First-principles data

| Crystal | System | Theory | Remark | Result |
|---|---|---|---|---|
| interstitial F in amorphous InGaZnO₄ (cooling rate of 3 × 10¹² K/s) | mean over sites | r2SCAN + transition-state theory | a learned potential made the glass; not checked against measurements; a lower hop is often missed; one hop doesn't show how mobile it is | log10 of the lowest-barrier F jump rate, s⁻¹, charge state -1, T = 100 °C 0.0; log10 of the lowest-barrier F jump rate, s⁻¹, charge state -1, T = 250 °C 3.7; log10 of the lowest-barrier F jump rate, s⁻¹, charge state -1, T = 400 °C 5.8 |
| H interstitial in amorphous In-Si-O (In:Si = 14:1) | mean over sites | r2SCAN + transition-state theory | a learned potential made the glass; not checked against measurements | common logarithm of the proton jump frequency in s⁻¹ from one O to another over the lowest barrier, charge state +1, at 100 °C 6.3; common logarithm of the proton jump frequency in s⁻¹ from one O to another over the lowest barrier, charge state +1, at 250 °C 8.2; common logarithm of the proton jump frequency in s⁻¹ from one O to another over the lowest barrier, charge state +1, at 400 °C 9.2 |
| H interstitial in 1:2:4 (Al:Sn:Zn) amorphous Al-Sn-Zn oxide | mean over sites | HSE06 (relaxed in HSE06) + transition-state theory with r2SCAN prefactors | a learned potential made the glass; not checked against measurements; a larger cell would probably lower r2SCAN's barrier at some sites | log10(rate/s⁻¹) at T = 100 °C, hydroxyl formation from H bound to metal, lowest-barrier hop, defect charge -1 1.6; log10(rate/s⁻¹) at T = 250 °C, hydroxyl formation from H bound to metal, lowest-barrier hop, defect charge -1 4.8; log10(rate/s⁻¹) at T = 400 °C, hydroxyl formation from H bound to metal, lowest-barrier hop, defect charge -1 6.7 |
| F interstitial in amorphous Ga-Zn-O (Ga:Zn = 5:1) | mean over sites | DD-PBE0 + transition-state theory with r2SCAN prefactors | a learned potential made the glass; not checked against measurements; a lower hop is often missed; one hop doesn't show how mobile it is | log10 of the lowest-barrier F jump rate, s⁻¹, charge state -1, T = 100 °C 1.3; log10 of the lowest-barrier F jump rate, s⁻¹, charge state -1, T = 250 °C 4.6; log10 of the lowest-barrier F jump rate, s⁻¹, charge state -1, T = 400 °C 6.4 |
| O_i in a-Ga₂O₃ | mean over sites | HSE06 + transition-state theory with r2SCAN prefactors | a learned potential made the glass; not checked against measurements; a lower hop is often missed | log10 k_hop for the excess oxide ion by its lowest-barrier hop, k in s⁻¹, q = -2, 100 °C 0.1; log10 k_hop for the excess oxide ion by its lowest-barrier hop, k in s⁻¹, q = -2, 250 °C 3.8; log10 k_hop for the excess oxide ion by its lowest-barrier hop, k in s⁻¹, q = -2, 400 °C 5.9 |
| O vacancy occupied by two H in amorphous Ga-Zn oxide with Ga:Zn = 1:1 | mean over sites | HSE06 + transition-state theory with r2SCAN prefactors | a learned potential made the glass; not checked against measurements | log10 k, k in s⁻¹, for the lowest-barrier conversion of two H on metals into one H on metal and one hydroxyl, charge state 0, 100 °C -5.8; log10 k, k in s⁻¹, for the lowest-barrier conversion of two H on metals into one H on metal and one hydroxyl, charge state 0, 250 °C -0.5; log10 k, k in s⁻¹, for the lowest-barrier conversion of two H on metals into one H on metal and one hydroxyl, charge state 0, 400 °C 2.6 |
| O interstitial in 4:1:1 (In:Ga:Zn) amorphous In-Ga-Zn oxide | mean over sites | DD-PBE0 + transition-state theory with r2SCAN prefactors | a learned potential made the glass; not checked against measurements; it may sooner change its charge at most sites; a lower hop is often missed | log10 of the lowest-barrier hop rate per second, charge 0, O-O bond passing to another pair of O, at 100 °C -5.9; log10 of the lowest-barrier hop rate per second, charge 0, O-O bond passing to another pair of O, at 250 °C -0.5; log10 of the lowest-barrier hop rate per second, charge 0, O-O bond passing to another pair of O, at 400 °C 2.6 |